Calculated properties

compound; symmetry; case; theory; remark; result
Mo2Pb3Sb; Fmm2; -; HSE06; -; E_form 0.29 eV per atom
Mn2GeSe4; Cmmm; -; MACE-MPA-0 (machine-learned potential); not the ground state; wavenumber of the lowest-lying optical phonon at the Brillouin zone centre (negative if imaginary) 61.19 cm-1
SrCu2Al; C2/m; -; MACE-MPA-0 (machine-learned potential); -; maximum phonon frequency at Γ (simulation cell) 305.5 cm-1
SrLaIr; Cmcm; -; r2SCAN; -; calculated energy band gap 0.00 eV
K2TlAsCl6; R3; +1.6% biaxial strain in (11-20), no Poisson relaxation; HSE06; -; wavenumber of the lowest-lying optical phonon at the Brillouin zone centre (negative if imaginary) 26.55 cm-1
InTeS; Cmcm; at a pressure of 4.5 GPa; WC; doubtful: the result may owe much to the strain of another method's geometry; average DOS within approximately ±0.2 eV of the Fermi level 0.207 states/eV per atom
K4NiSb2S8; P-1; -; r2SCAN; without LO-TO splitting; top zone-centre optical mode 407 cm-1
IrNiGeSi; Pmc21; -; HISS; -; average DOS within approximately ±0.2 eV of the Fermi level 0.212 states/eV per atom